Simulation summary

Mg3Ni9C2P (P-3m1, no. 164)
functional: r2SCAN
Ni 3d PDOS at E_F (states/eV/Ni atom): 0.49
C 2p PDOS at E_F (states/eV/C atom): 0.28
P 3p PDOS at E_F (states/eV/P atom): 0.28

SrVO3 (Cmcm, no. 63)
functional: r²SCAN+U
theoretical direct band gap deformation potential ∂E_g,dir/∂ln V: 1.11 eV
fractional change in magnetic moment per fractional change in volume: 0.27
B: 74.9 GPa